Computed values

Within DFT (PBE), the cubic ZrN (001) surface (4.6 Å thick film) is found to have a density of states within about 0.2 eV of the Fermi level of 0.491 states/eV per atom.
Within PW91, Hg2AlIn3Se8 (space group C2) is found to have a volume of 29.3 Å³/atom.
A sheet of SnO (tin oxide) (space group Pmn2_1) (2-layer stack) was studied in PET-OMAD-S+D3(BJ) (machine-learned potential), where its cleavage energy equals 0.63 J/m2.
Within DFT (PBE), the (010) face of Co2Si (cobalt silicide) (space group Pnma) (7.4 Å thick film) is found to have a mean distance to the nearest neighbour of 2.306 Å, a distance between the film's outermost nuclei of 5.738 Å and a shortest distance between two atoms of 2.272 Å.
Within HSE06@PBE, a neutral Ge-on-Se antisite in GeSe2 (space group I-42d) (24-atom cell) is found to have a calculated widest gap near the Fermi level of 1.664 eV and a calculated gap between filled and empty levels of 1.664 eV. Measurements on undoped GeSe2 (amorphous) find an optical gap of 2.1 eV (298 K).
WMo2Ge4Si2 (space group C2/m) was studied in SevenNet-l3i5 (machine-learned potential) (remark: without LO-TO splitting), where its highest zone-center phonon frequency equals 384 cm-1.
Within DFT (LDA), Pd8SnPb3Ge4 (palladium tin lead germanide) (space group Cm) is found to have a mean distance from Sn to its 8 nearest neighbours of 2.849 Å and a mean distance from Pb to its 8 nearest neighbours of 2.907 Å.
Sr2HfRuO6 (strontium hafnium ruthenium oxide) (space group I4/m) was studied in DFT (PBEsol), where its density of states within about 0.4 eV of the Fermi level equals 0.300 states/eV per atom, its spin polarisation near the Fermi level equals -66.75 % and its largest spin moment on one atom equals 1.078 μB.
Within PBE+D3(BJ), the (11-20) surface of GaBAsSb (space group R3m) (3.8 Å film) is found to have an ionization energy of 5.11 eV.
Within optB88-vdW, neutral fluorine at an interstitial site in NbMoS4 (niobium molybdenum sulfide) (space group Pmma) (24 atoms per supercell, pure elements as reference) (remark: doubtful: it includes the strain energy of another functional's geometry) is found to have a formation energy of -0.28 eV.
Within PBE+D3(BJ), Zn2PBr (space group R3m) is found to have a lattice constant a of 3.984 Å, a lattice constant c of 20.31 Å, a density of 4.313 g/cm³, a mean distance to the nearest neighbour of 2.361 Å and a mean spacing of the layers of 6.770 Å.
PtCoGeSi (space group Pm) was studied in PET-OMat-S (machine-learned potential), where its bulk modulus equals 163 GPa.